cubic Ru2WGa in Fm-3m, no. 225 was studied in PBEsol, where its heat of formation equals -0.1 eV per atom.